Calculations on a (100) slab of Ag₄ZnIn₂ (C2/m, no. 12) (11.9 Å film) with HSE12s yield a work function Φ of 3.88 eV.

With r2SCAN meta-GGA, we obtain for a neutral Si-on-Mn antisite in LaMnFeSi2 (I-4m2) (25-atom cell) a N(E) within ~0.4 eV of EF of 0.604 states/eV per atom, a spin polarization ratio near the Fermi energy of -39.65 %, a total spin magnetic moment of the cell of 25.77 μB and a maximum spin magnetic moment on a single atom of 3.420 μB.